Relaxed structures from a DFT study of these cases, among others:
- the reaction Hf(NMe2)3* + F* + HNMe2(g) → Hf(NMe2)4* + HF(g) at a top Hf atom (originally bonded to 6 F) on HfF4(-111)
- the reaction Hf(NMe2)4* → Hf vacancy + Hf(NMe2)4(g) at a top Hf atom (originally bonded to 6 F) on HfF4(-111)
- the reaction Hf* + 4 F* → Hf vacancy + HfF4(g) at a top Hf atom (originally bonded to 6 F) on HfF4(-111)
- the reaction Hf* + 4 F* + 4 HNMe2(g) → Hf vacancy + Hf(NMe2)4(g) + 4 HF(g) at a top Hf atom (originally bonded to 6 F) on HfF4(-111)
- the etch reaction HfF4(s) + 4 HNMe2(g) → Hf(NMe2)4(g) + 4 HF(g) of bulk HfF4 (C2/c)
- the reaction Hf(NMe2)3* + F* + Ga(NMe2)3(g) → Hf(NMe2)4* + GaF(NMe2)2(g) at a top Hf atom (originally bonded to 6 F) on HfF4(-111)
- the reaction Hf* + 4 F* + 4 Ga(NMe2)3(g) → Hf vacancy + Hf(NMe2)4(g) + 4 GaF(NMe2)2(g) at a top Hf atom (originally bonded to 6 F) on HfF4(-111)
- a top Hf atom (originally bonded to 6 F) carrying 3 NMe2 (the surface has 3 F fewer) on HfF4(-111)

They can include metastable forms and reference structures, such as a clean host or a free molecule. Learned potentials proposed many of the starting structures, and made any amorphous part.

A slab (C8F152H24Hf39N4), relaxed in r2SCAN+rVV10 with the first 69 atoms held:
227
Lattice="12.5099 0 0 -5.5877 14.193 0 0 0 35" pbc="T T F"
F 2.806 2.562 6
F 9.289 7.303 6.003
F 3.25 12.025 6.001
F 7.399 2.317 6.46
F 1.357 7.042 6.458
F 7.832 11.774 6.458
F 9.179 4.508 6.99
F 3.135 9.234 7.002
F -2.896 13.965 7
Hf 2.873 1.562 7.592
Hf 9.352 6.297 7.591
Hf 3.318 11.026 7.593
F 4.962 1.694 7.654
F -1.068 6.424 7.657
F 5.406 11.157 7.656
F 10.967 2.08 7.878
F 4.935 6.812 7.878
F -1.099 11.543 7.879
F 0.926 1.595 8.066
F 7.404 6.326 8.066
F 1.37 11.058 8.068
Hf 6.797 2.468 8.224
Hf 0.766 7.2 8.225
Hf 7.242 11.93 8.226
F 5.95 4.295 8.403
F -0.084 9.026 8.404
F 6.392 13.757 8.407
F 2.838 3.26 8.813
F 9.318 7.992 8.816
F 3.283 12.723 8.813
F 7.476 0.687 8.967
F 1.449 5.42 8.967
F 7.925 10.15 8.967
F 8.323 3.148 9.326
F 2.291 7.88 9.329
F -3.742 12.61 9.329
F 3.163 0.768 9.55
Hf 11.789 1.54 9.489
F 9.638 5.498 9.549
Hf 5.758 6.271 9.489
Hf -0.275 11.001 9.49
F 3.607 10.232 9.551
F 9.937 0.584 9.859
F 3.909 5.311 9.859
F -2.126 10.045 9.86
F 5.786 2.323 10.029
F 0.604 3.093 10.028
F -0.245 7.053 10.029
F 7.082 7.824 10.027
F 6.231 11.78 10.029
F 1.05 12.554 10.03
F 10.603 3.17 10.136
F 4.571 7.9 10.135
F -1.461 12.632 10.136
F 0.861 0.434 10.394
F 7.336 5.162 10.395
F 1.303 9.893 10.395
Hf 2.266 4.192 10.596
Hf 8.743 8.924 10.597
Hf 2.71 13.655 10.597
F 3.833 2.986 11.087
Hf 9.09 4.203 11.057
F -2.197 7.72 11.088
Hf 3.058 8.934 11.057
F 4.281 12.452 11.087
Hf -2.975 13.665 11.057
F 6.87 0.623 11.476
F 0.838 5.354 11.476
F 7.316 10.086 11.477
F 11.538 1.494 11.595
F 5.509 6.241 11.622
F -0.539 10.907 11.609
F 4.404 0.512 11.703
F -1.629 5.23 11.69
F 4.832 9.955 11.685
F 7.501 3.017 11.78
F 1.451 7.768 11.791
F -4.528 12.45 11.789
Hf -0.496 6.917 12.044
Hf 5.972 11.643 12.033
Hf 5.544 2.197 12.06
F 9.231 0.395 12.234
F 3.21 5.16 12.232
F -2.85 9.857 12.247
F 1.716 3.091 12.328
F 8.18 7.756 12.263
F 2.12 12.546 12.346
F 2.085 0.636 12.639
F 9.854 3.015 12.591
F 8.531 5.338 12.65
F 3.835 7.773 12.596
F -2.147 12.485 12.571
F 2.495 10.058 12.668
F 5.961 13.535 12.745
F 5.476 4.1 12.828
F -0.597 8.807 12.929
Hf 10.653 1.243 13.448
F 3.939 2.246 13.45
F -2.094 6.929 13.409
Hf -1.457 10.728 13.446
F 4.347 11.695 13.38
Hf 4.602 6.036 13.47
F 0.127 1.628 13.78
F 0.296 6.327 13.827
F 6.582 6.367 13.838
F 0.512 11.015 13.821
F 6.346 1.593 13.856
F 6.661 10.981 13.857
Hf 8.544 6.839 14.145
Hf 2.054 2.137 14.179
F -3.413 11.142 14.222
Hf 2.464 11.547 14.158
F 2.699 6.282 14.311
F 8.755 1.462 14.358
F 8.114 8.834 14.428
F 1.461 4.064 14.611
F 1.833 13.503 14.702
F -1.348 12.258 14.925
F 10.842 0.026 15.001
F 2.649 0.244 14.978
F 10.735 2.768 14.951
F 9.197 4.99 14.97
F 4.679 7.567 15.004
F 3.247 9.785 15.047
F 4.752 4.819 15.119
F -1.566 9.64 15.236
Hf 7.742 10.579 15.575
F 3.783 12.162 15.585
Hf 7.281 1.124 15.699
Hf 1.223 5.943 15.664
F -2.593 7.309 15.686
F 5.245 0.225 15.799
F 3.433 2.54 15.762
F -0.68 4.912 15.777
F 0.966 2.022 15.988
F 7.541 6.856 15.978
F 6.137 9.407 15.972
F 1.414 11.418 15.971
F 6.045 2.685 16.145
F -0.091 7.443 16.111
F 6.522 12.072 16.258
F 8.567 2.634 16.524
Hf 10.116 3.985 16.497
F 2.782 4.893 16.497
F 2.529 7.473 16.482
F -3.426 11.937 16.54
Hf -2.005 13.434 16.491
F 9.046 0.221 16.717
Hf 4.14 8.815 16.653
F -3.676 9.397 16.729
Hf 4.423 3.832 17.101
Hf -1.71 8.497 17.165
Hf 4.786 12.931 17.184
F 6.066 5.01 17.311
F 0.029 9.618 17.28
F 1.938 0.12 17.41
F 11.834 0.196 17.436
F 8.575 4.954 17.436
F 4.732 10.709 17.38
F -0.739 12.056 17.395
F 11.324 2.612 17.466
F 5.4 7.412 17.469
F 6.864 0.64 17.619
F 0.884 5.611 17.645
F 2.502 9.75 17.579
Hf 0.697 1.748 18.038
Hf 7.314 6.618 18.039
Hf 1.098 11.219 18.042
F 2.774 12.332 17.97
F 2.502 2.616 18.058
F -1.644 4.965 18.11
F 9.314 7.275 18.084
F 4.234 0.144 18.175
H 7.713 10.578 18.517
F 5.196 2.487 18.551
F -2.071 9.746 18.553
F 3.952 4.765 18.684
F -0.737 7.351 18.663
H 3.848 8.285 18.718
F 7.223 8.431 18.822
H 7.286 12.275 18.894
F 4.953 12.87 19.057
F 0.383 3.557 19.19
C 7.788 11.37 19.267
F 0.663 12.956 19.303
H -3.651 11.622 19.354
Hf 5.815 0.749 19.466
Hf -0.12 5.537 19.467
H 4.387 9.819 19.517
F 0.683 0.892 19.707
F 7.165 5.705 19.678
F 1.02 10.362 19.718
C 4.063 8.801 19.754
F 7.394 1.417 20.243
H 3.039 8.831 20.151
F 1.363 6.227 20.399
H 4.075 6.185 20.479
N 4.984 8.1 20.524
N 7.224 10.942 20.524
F 4.648 0.685 20.936
F -1.345 5.244 20.869
H -2.054 7.782 20.887
H -2.66 9.439 20.991
H 6.583 12.893 21.041
Hf 6.806 9.018 21.132
C 4.43 6.934 21.193
C 7.201 12.079 21.439
C -2.68 8.464 21.482
N 8.474 7.975 21.604
H -4.297 12.485 21.59
H 8.915 5.905 21.745
H 5.193 6.462 21.814
H 3.586 7.208 21.839
C 8.408 6.704 22.298
H 7.368 6.395 22.442
H 4.273 9.989 22.356
H 6.808 11.781 22.41
H -2.198 8.563 22.466
N 6.174 9.375 23.027
H 8.873 6.769 23.293
C 4.85 9.908 23.281
H 4.896 10.912 23.73
H 4.283 9.27 23.974
H 7.929 8.887 24.062
C 6.932 9.282 24.256
H 7.044 10.267 24.735
H 6.436 8.626 24.988

A slab (C8F152H24Hf39N4), relaxed in r2SCAN+rVV10 with the first 69 atoms held:
227
Lattice="12.5099 0 0 -5.5877 14.193 0 0 0 35" pbc="T T F"
F 2.806 2.562 6
F 9.289 7.303 6.003
F 3.25 12.025 6.001
F 7.399 2.317 6.46
F 1.357 7.042 6.458
F 7.832 11.774 6.458
F 9.179 4.508 6.99
F 3.135 9.234 7.002
F -2.896 13.965 7
Hf 2.873 1.562 7.592
Hf 9.352 6.297 7.591
Hf 3.318 11.026 7.593
F 4.962 1.694 7.654
F -1.068 6.424 7.657
F 5.406 11.157 7.656
F 10.967 2.08 7.878
F 4.935 6.812 7.878
F -1.099 11.543 7.879
F 0.926 1.595 8.066
F 7.404 6.326 8.066
F 1.37 11.058 8.068
Hf 6.797 2.468 8.224
Hf 0.766 7.2 8.225
Hf 7.242 11.93 8.226
F 5.95 4.295 8.403
F -0.084 9.026 8.404
F 6.392 13.757 8.407
F 2.838 3.26 8.813
F 9.318 7.992 8.816
F 3.283 12.723 8.813
F 7.476 0.687 8.967
F 1.449 5.42 8.967
F 7.925 10.15 8.967
F 8.323 3.148 9.326
F 2.291 7.88 9.329
F -3.742 12.61 9.329
F 3.163 0.768 9.55
Hf 11.789 1.54 9.489
F 9.638 5.498 9.549
Hf 5.758 6.271 9.489
Hf -0.275 11.001 9.49
F 3.607 10.232 9.551
F 9.937 0.584 9.859
F 3.909 5.311 9.859
F -2.126 10.045 9.86
F 5.786 2.323 10.029
F 0.604 3.093 10.028
F -0.245 7.053 10.029
F 7.082 7.824 10.027
F 6.231 11.78 10.029
F 1.05 12.554 10.03
F 10.603 3.17 10.136
F 4.571 7.9 10.135
F -1.461 12.632 10.136
F 0.861 0.434 10.394
F 7.336 5.162 10.395
F 1.303 9.893 10.395
Hf 2.266 4.192 10.596
Hf 8.743 8.924 10.597
Hf 2.71 13.655 10.597
F 3.833 2.986 11.087
Hf 9.09 4.203 11.057
F -2.197 7.72 11.088
Hf 3.058 8.934 11.057
F 4.281 12.452 11.087
Hf -2.975 13.665 11.057
F 6.87 0.623 11.476
F 0.838 5.354 11.476
F 7.316 10.086 11.477
F 11.538 1.493 11.595
F 5.509 6.241 11.622
F -0.539 10.907 11.609
F 4.404 0.512 11.702
F -1.629 5.23 11.69
F 4.832 9.955 11.685
F 7.501 3.017 11.78
F 1.451 7.768 11.791
F -4.529 12.45 11.79
Hf -0.495 6.917 12.044
Hf 5.972 11.642 12.033
Hf 5.544 2.198 12.059
F 9.231 0.395 12.233
F 3.209 5.16 12.233
F -2.85 9.857 12.246
F 1.716 3.091 12.326
F 8.18 7.756 12.263
F 2.12 12.546 12.346
F 2.085 0.636 12.638
F 9.854 3.015 12.591
F 8.532 5.337 12.65
F 3.835 7.773 12.595
F -2.148 12.485 12.57
F 2.495 10.059 12.667
F 5.961 13.534 12.747
F 5.476 4.099 12.828
F -0.597 8.807 12.928
Hf 10.654 1.242 13.448
F 3.939 2.246 13.449
F -2.094 6.929 13.409
Hf -1.457 10.728 13.446
F 4.347 11.694 13.381
Hf 4.602 6.037 13.47
F 0.127 1.626 13.78
F 0.296 6.328 13.826
F 6.583 6.365 13.838
F 0.512 11.015 13.82
F 6.346 1.594 13.856
F 6.66 10.978 13.857
Hf 8.545 6.839 14.145
Hf 2.054 2.138 14.178
F -3.413 11.14 14.221
Hf 2.463 11.548 14.158
F 2.699 6.283 14.311
F 8.756 1.461 14.357
F 8.114 8.834 14.429
F 1.461 4.065 14.608
F 1.833 13.504 14.7
F -1.348 12.258 14.924
F 10.842 0.027 15.003
F 2.648 0.245 14.977
F 10.735 2.768 14.951
F 9.198 4.991 14.971
F 4.681 7.567 15.003
F 3.245 9.787 15.047
F 4.75 4.82 15.12
F -1.565 9.64 15.235
Hf 7.741 10.58 15.575
F 3.781 12.164 15.585
Hf 7.28 1.125 15.699
Hf 1.223 5.943 15.664
F -2.593 7.309 15.686
F 5.246 0.225 15.797
F 3.433 2.54 15.761
F -0.678 4.912 15.777
F 0.966 2.026 15.987
F 7.541 6.855 15.977
F 6.139 9.406 15.976
F 1.412 11.42 15.97
F 6.043 2.684 16.145
F -0.09 7.444 16.112
F 6.519 12.075 16.251
F 8.566 2.636 16.522
Hf 10.117 3.985 16.497
F 2.779 4.891 16.496
F 2.531 7.472 16.484
F -3.428 11.941 16.536
Hf -2.005 13.435 16.49
F 9.046 0.224 16.718
Hf 4.141 8.816 16.653
F -3.673 9.4 16.728
Hf 4.421 3.832 17.102
Hf -1.711 8.498 17.166
Hf 4.787 12.935 17.181
F 6.066 5.007 17.309
F 0.027 9.62 17.28
F 1.939 0.123 17.41
F 11.836 0.198 17.437
F 8.576 4.953 17.437
F 4.732 10.711 17.378
F -0.742 12.057 17.395
F 11.324 2.612 17.467
F 5.398 7.408 17.469
F 6.863 0.641 17.618
F 0.884 5.614 17.646
F 2.5 9.752 17.577
Hf 0.699 1.75 18.037
Hf 7.313 6.616 18.039
Hf 1.098 11.22 18.041
F 2.773 12.333 17.969
F 2.505 2.618 18.057
F -1.643 4.967 18.109
F 9.313 7.275 18.083
F 4.235 0.147 18.173
H 7.63 10.587 18.476
F 5.197 2.489 18.553
F -2.07 9.742 18.557
F 3.953 4.769 18.683
F -0.738 7.352 18.664
H 3.861 8.311 18.72
F 7.221 8.427 18.823
H 7.285 12.293 18.89
F 4.953 12.874 19.055
F 0.385 3.559 19.187
C 7.771 11.367 19.23
H -3.657 11.578 19.272
F 0.662 12.957 19.303
Hf 5.815 0.75 19.466
Hf -0.12 5.539 19.468
H 4.392 9.842 19.528
F 0.686 0.896 19.707
F 7.158 5.703 19.677
F 1.019 10.362 19.717
C 4.069 8.824 19.761
F 7.393 1.417 20.244
H 3.041 8.848 20.15
F 1.361 6.228 20.403
H 4.088 6.2 20.48
N 4.985 8.122 20.535
N 7.246 10.944 20.505
F 4.645 0.686 20.935
F -1.345 5.236 20.867
H -2.049 7.773 20.895
H -2.646 9.432 21.004
Hf 6.816 9.027 21.132
H 6.643 12.899 21.053
C 4.427 6.954 21.198
C 7.273 12.08 21.421
C -2.674 8.455 21.49
H -4.216 12.48 21.525
N 8.477 7.973 21.603
H 8.907 5.901 21.743
H 5.184 6.489 21.832
H 3.572 7.224 21.83
C 8.4 6.701 22.294
H 4.318 10.074 22.341
H 7.358 6.396 22.43
H 6.925 11.785 22.409
H -2.197 8.546 22.477
N 6.197 9.41 23.026
H 8.859 6.762 23.292
C 4.887 9.983 23.27
H 4.961 10.988 23.712
H 4.298 9.366 23.964
H 7.932 8.875 24.072
C 6.948 9.304 24.259
H 7.09 10.29 24.729
H 6.428 8.673 24.995

A slab (C8F152H24Hf39N4), relaxed in r2SCAN+rVV10 with the first 69 atoms held:
227
Lattice="12.5099 0 0 -5.5877 14.193 0 0 0 35" pbc="T T F"
F 2.806 2.562 6
F 9.289 7.303 6.003
F 3.25 12.025 6.001
F 7.399 2.317 6.46
F 1.357 7.042 6.458
F 7.832 11.774 6.458
F 9.179 4.508 6.99
F 3.135 9.234 7.002
F -2.896 13.965 7
Hf 2.873 1.562 7.592
Hf 9.352 6.297 7.591
Hf 3.318 11.026 7.593
F 4.962 1.694 7.654
F -1.068 6.424 7.657
F 5.406 11.157 7.656
F 10.967 2.08 7.878
F 4.935 6.812 7.878
F -1.099 11.543 7.879
F 0.926 1.595 8.066
F 7.404 6.326 8.066
F 1.37 11.058 8.068
Hf 6.797 2.468 8.224
Hf 0.766 7.2 8.225
Hf 7.242 11.93 8.226
F 5.95 4.295 8.403
F -0.084 9.026 8.404
F 6.392 13.757 8.407
F 2.838 3.26 8.813
F 9.318 7.992 8.816
F 3.283 12.723 8.813
F 7.476 0.687 8.967
F 1.449 5.42 8.967
F 7.925 10.15 8.967
F 8.323 3.148 9.326
F 2.291 7.88 9.329
F -3.742 12.61 9.329
F 3.163 0.768 9.55
Hf 11.789 1.54 9.489
F 9.638 5.498 9.549
Hf 5.758 6.271 9.489
Hf -0.275 11.001 9.49
F 3.607 10.232 9.551
F 9.937 0.584 9.859
F 3.909 5.311 9.859
F -2.126 10.045 9.86
F 5.786 2.323 10.029
F 0.604 3.093 10.028
F -0.245 7.053 10.029
F 7.082 7.824 10.027
F 6.231 11.78 10.029
F 1.05 12.554 10.03
F 10.603 3.17 10.136
F 4.571 7.9 10.135
F -1.461 12.632 10.136
F 0.861 0.434 10.394
F 7.336 5.162 10.395
F 1.303 9.893 10.395
Hf 2.266 4.192 10.596
Hf 8.743 8.924 10.597
Hf 2.71 13.655 10.597
F 3.833 2.986 11.087
Hf 9.09 4.203 11.057
F -2.197 7.72 11.088
Hf 3.058 8.934 11.057
F 4.281 12.452 11.087
Hf -2.975 13.665 11.057
F 6.87 0.623 11.476
F 0.838 5.354 11.476
F 7.316 10.086 11.477
F 11.541 1.49 11.598
F 5.516 6.249 11.619
F -0.547 10.908 11.608
F 4.405 0.508 11.705
F -1.627 5.228 11.692
F 4.831 9.953 11.684
F 7.508 3.011 11.776
F 1.454 7.765 11.791
F -4.539 12.461 11.792
Hf -0.498 6.919 12.044
Hf 5.979 11.637 12.046
Hf 5.545 2.195 12.055
F 9.238 0.402 12.223
F 3.212 5.16 12.223
F -2.855 9.858 12.249
F 1.718 3.101 12.338
F 8.178 7.76 12.269
F 2.114 12.579 12.359
F 2.084 0.643 12.637
F 9.854 3.009 12.595
F 8.538 5.342 12.645
F 3.839 7.778 12.601
F -2.168 12.479 12.57
F 2.474 10.073 12.652
F 5.484 4.101 12.796
F 5.95 13.534 12.777
F -0.591 8.809 12.92
Hf 10.654 1.245 13.449
F 3.946 2.247 13.449
F -2.097 6.936 13.41
F 4.342 11.685 13.366
Hf 4.609 6.021 13.461
Hf -1.464 10.726 13.454
F 0.124 1.641 13.786
F 0.298 6.328 13.825
F 6.588 6.348 13.844
F 0.501 11.058 13.809
F 6.353 1.623 13.861
F 6.675 10.965 13.861
Hf 2.451 11.56 14.137
Hf 2.062 2.138 14.18
Hf 8.541 6.846 14.155
F 2.706 6.284 14.295
F -3.386 11.11 14.273
F 8.749 1.401 14.354
F 8.109 8.825 14.451
F 1.477 4.075 14.634
F 1.731 13.471 14.77
F -1.328 12.289 14.907
F 10.852 0.049 15.042
F 2.652 0.256 14.982
F 10.711 2.766 14.953
F 9.165 4.988 14.977
F 4.699 7.55 15.013
F 3.343 9.8 14.962
F 4.747 4.794 15.078
F -1.489 9.63 15.236
F 3.748 12.25 15.525
Hf 7.741 10.58 15.639
Hf 7.262 1.143 15.704
Hf 1.234 5.942 15.653
F -2.587 7.269 15.695
F 5.213 0.305 15.797
F 3.427 2.571 15.757
F -0.698 4.917 15.767
F 0.971 2.041 15.984
F 7.505 6.893 15.999
F 6.138 9.374 15.987
F 1.503 11.208 15.965
F -0.093 7.42 16.116
F 6.499 12.141 16.132
F 6.048 2.72 16.181
F 2.502 7.529 16.416
F 8.554 2.654 16.497
Hf 10.113 3.999 16.502
F 2.838 4.968 16.517
F -3.378 11.971 16.539
Hf -1.977 13.443 16.486
Hf 4.138 8.852 16.57
F 9.028 0.27 16.708
F -3.562 9.382 16.691
Hf 4.409 3.828 17.14
Hf 4.801 13.01 17.091
Hf -1.687 8.472 17.164
F 5.994 5.107 17.288
F 0.085 9.561 17.31
F 4.693 10.769 17.262
F -0.639 12.053 17.333
F 1.98 0.159 17.409
F 11.897 0.224 17.384
F 8.562 4.952 17.44
F 11.328 2.618 17.46
F 6.848 0.617 17.612
F 0.878 5.563 17.617
F 5.183 7.525 17.627
F 2.632 9.619 17.746
H 7.621 10.749 17.852
F 2.759 12.316 17.894
Hf 0.712 1.764 18.027
F 2.526 2.647 18.042
F -1.647 4.95 18.139
Hf 7.304 6.629 18.052
F 9.306 7.267 18.083
Hf 1.138 11.169 18.056
F 4.25 0.075 18.213
H 7.294 12.384 18.488
F 5.195 2.444 18.564
F -2.018 9.68 18.594
F 3.972 4.724 18.749
F -0.735 7.317 18.683
F 7.162 8.381 18.839
C 7.24 11.326 18.781
H 6.207 10.991 18.863
F 4.85 13.092 18.975
F 0.406 3.538 19.188
F 0.699 12.915 19.311
H -2.615 11.721 19.382
Hf 5.836 0.706 19.476
Hf -0.082 5.523 19.47
F 0.683 0.878 19.685
F 7.15 5.681 19.672
F 0.996 10.337 19.734
H 3.775 8.248 19.832
N 7.964 11.049 19.942
H 3.589 10.731 20.123
F 7.414 1.388 20.242
C -3.381 11.889 20.151
H -3.654 12.953 20.154
F 1.443 6.213 20.325
H 5.138 7.411 20.598
H -2.661 8.155 20.727
C 4.431 8.236 20.719
F -1.208 5.19 20.942
H 9.231 6.499 20.919
N 5.117 9.497 20.901
F 4.674 0.627 20.953
C 4.181 10.593 21.041
H -2.922 11.658 21.114
H 4.699 11.537 21.228
Hf 7.112 9.723 21.315
C 9.338 7.473 21.413
H 3.776 7.993 21.57
N 8.057 8.014 21.794
H 3.467 10.428 21.861
H 6.606 12.572 21.943
H 7.105 6.177 22.26
H -2.52 7.316 22.285
C 7.327 7.155 22.708
H 6.368 7.613 22.987
N 7.303 10.868 22.974
C 6.894 12.261 22.952
H -4.795 12.919 23.27
H 7.886 6.984 23.639
H 6.041 12.452 23.62
H 8.11 9.442 24.283
C 7.789 10.484 24.283
H -3.863 11.102 24.586
H 7.016 10.605 25.055

A slab (C8F152H24Hf39N4), relaxed in r2SCAN+rVV10 with the first 69 atoms held:
227
Lattice="12.5099 0 0 -5.5877 14.193 0 0 0 35" pbc="T T F"
F 2.806 2.562 6
F 9.289 7.303 6.003
F 3.25 12.025 6.001
F 7.399 2.317 6.46
F 1.357 7.042 6.458
F 7.832 11.774 6.458
F 9.179 4.508 6.99
F 3.135 9.234 7.002
F -2.896 13.965 7
Hf 2.873 1.562 7.592
Hf 9.352 6.297 7.591
Hf 3.318 11.026 7.593
F 4.962 1.694 7.654
F -1.068 6.424 7.657
F 5.406 11.157 7.656
F 10.967 2.08 7.878
F 4.935 6.812 7.878
F -1.099 11.543 7.879
F 0.926 1.595 8.066
F 7.404 6.326 8.066
F 1.37 11.058 8.068
Hf 6.797 2.468 8.224
Hf 0.766 7.2 8.225
Hf 7.242 11.93 8.226
F 5.95 4.295 8.403
F -0.084 9.026 8.404
F 6.392 13.757 8.407
F 2.838 3.26 8.813
F 9.318 7.992 8.816
F 3.283 12.723 8.813
F 7.476 0.687 8.967
F 1.449 5.42 8.967
F 7.925 10.15 8.967
F 8.323 3.148 9.326
F 2.291 7.88 9.329
F -3.742 12.61 9.329
F 3.163 0.768 9.55
Hf 11.789 1.54 9.489
F 9.638 5.498 9.549
Hf 5.758 6.271 9.489
Hf -0.275 11.001 9.49
F 3.607 10.232 9.551
F 9.937 0.584 9.859
F 3.909 5.311 9.859
F -2.126 10.045 9.86
F 5.786 2.323 10.029
F 0.604 3.093 10.028
F -0.245 7.053 10.029
F 7.082 7.824 10.027
F 6.231 11.78 10.029
F 1.05 12.554 10.03
F 10.603 3.17 10.136
F 4.571 7.9 10.135
F -1.461 12.632 10.136
F 0.861 0.434 10.394
F 7.336 5.162 10.395
F 1.303 9.893 10.395
Hf 2.266 4.192 10.596
Hf 8.743 8.924 10.597
Hf 2.71 13.655 10.597
F 3.833 2.986 11.087
Hf 9.09 4.203 11.057
F -2.197 7.72 11.088
Hf 3.058 8.934 11.057
F 4.281 12.452 11.087
Hf -2.975 13.665 11.057
F 6.87 0.623 11.476
F 0.838 5.354 11.476
F 7.316 10.086 11.477
F 11.542 1.486 11.597
F 5.535 6.266 11.634
F -0.539 10.918 11.61
F 4.401 0.506 11.705
F -1.612 5.228 11.689
F 4.826 9.958 11.691
F 7.512 3.015 11.781
F 1.431 7.776 11.781
F -4.544 12.455 11.796
Hf -0.489 6.917 12.047
Hf 5.965 11.641 12.033
Hf 5.541 2.199 12.054
F 9.228 0.393 12.234
F -2.851 9.85 12.243
F 1.696 3.082 12.31
F 3.198 5.159 12.257
F 8.16 7.768 12.276
F 2.138 12.511 12.35
F 3.793 7.742 12.543
F 2.083 0.651 12.619
F 9.867 3.014 12.591
F 8.587 5.362 12.616
F -2.167 12.48 12.573
F 2.511 10.009 12.729
F 5.474 4.077 12.812
F 5.95 13.529 12.769
F -0.596 8.815 12.917
Hf 10.65 1.237 13.44
F -2.089 6.951 13.415
Hf -1.459 10.727 13.443
F 4.347 11.695 13.404
F 3.93 2.244 13.455
Hf 4.629 6.07 13.483
F 0.127 1.596 13.792
F 6.345 1.581 13.84
F 6.66 6.137 13.843
F 0.303 6.343 13.842
F 0.512 11.006 13.831
F 6.63 10.946 13.858
Hf 8.54 6.845 14.123
Hf 2.04 2.165 14.16
F -3.434 11.098 14.219
Hf 2.477 11.504 14.194
F 8.757 1.487 14.345
F 2.712 6.359 14.374
F 8.018 8.819 14.459
F 1.503 4.102 14.565
F 1.854 13.511 14.682
F 4.839 7.542 14.83
F 2.586 0.253 14.949
F 10.762 2.77 14.941
F 9.242 5 14.934
F -1.377 12.256 14.924
F 10.811 0.04 15.023
F 4.686 4.788 15.123
F -1.581 9.619 15.205
F 3.3 9.823 15.207
Hf 7.695 10.593 15.575
F 3.755 12.201 15.623
Hf 7.275 1.123 15.671
Hf 1.245 5.978 15.684
F -2.6 7.303 15.7
F 5.235 0.215 15.756
F 3.42 2.488 15.779
F -0.609 4.897 15.799
F 7.531 6.857 15.939
F 0.951 2.104 15.989
F 1.352 11.494 15.978
F 6.023 2.671 16.103
F -0.062 7.478 16.126
F 6.098 9.455 16.16
F 6.464 12.107 16.203
F 8.56 2.667 16.487
Hf 10.132 3.987 16.461
F 2.713 4.838 16.526
F -3.484 12 16.48
Hf -2.038 13.483 16.452
F 2.665 7.487 16.622
F 9.02 0.274 16.725
F -3.657 9.443 16.708
Hf 4.156 8.902 16.999
Hf 4.416 3.825 17.05
Hf -1.734 8.524 17.155
F -0.049 9.69 17.224
Hf 4.773 13.01 17.178
F 6.11 4.943 17.257
F 5.334 7.269 17.345
F 1.92 0.162 17.403
F 11.863 0.232 17.396
F 8.593 4.967 17.387
F -0.833 12.098 17.407
F 11.298 2.624 17.483
F 4.702 10.872 17.541
F 6.834 0.668 17.599
F 2.387 9.817 17.587
F 0.909 5.735 17.7
Hf 0.689 1.787 18.03
Hf 7.295 6.567 17.953
Hf 1.002 11.303 18.029
F 2.702 12.389 18.01
F 4.221 0.217 18.123
F 2.495 2.63 18.088
F -1.645 5.004 18.064
F 9.234 7.311 18.081
H 7.36 10.708 18.192
F 5.212 2.536 18.526
F 3.99 4.759 18.648
F -2.118 9.693 18.604
F -0.79 7.386 18.676
F 7.031 8.405 18.71
H 7.415 12.406 18.739
H -3.67 11.355 18.913
C 7.744 11.382 18.97
F 4.915 13.063 19.064
F 0.356 3.606 19.182
N 4.26 8.756 19.273
F 0.61 13.027 19.303
Hf 5.788 0.81 19.446
H 3.314 6.826 19.415
Hf -0.176 5.573 19.465
F 7.188 5.659 19.604
H 5.058 6.772 19.608
F 0.641 0.929 19.703
H 2.198 9.032 19.733
F 0.551 10.488 19.673
H 3.18 10.531 19.735
C 4.172 7.37 19.808
C 3.164 9.469 19.978
F 7.364 1.451 20.253
N 7.261 10.952 20.252
F 1.259 6.231 20.503
Hf 6.113 9.331 20.629
F -1.482 5.339 20.808
F 4.591 0.764 20.898
H 4.035 7.404 20.898
H 9.043 8.771 20.885
H 9.071 7.011 21.117
H 3.29 9.382 21.058
H 4.673 11.802 21.104
H 7.354 12.891 21.098
H -3.686 11.919 21.288
C 7.726 11.875 21.281
C 8.681 7.957 21.517
N 7.227 7.939 21.56
H 7.097 5.874 21.978
C 4.541 11.399 22.112
N 5.207 10.115 22.265
H 3.461 11.33 22.312
H 7.393 11.547 22.265
H 5.65 6.806 22.387
C 6.743 6.836 22.367
H 9.11 8.088 22.52
H 4.955 12.138 22.811
H 7.088 6.923 23.407
C 5.145 9.671 23.641
H 5.693 8.74 23.774
H 4.107 9.512 23.969
H 5.581 10.421 24.316
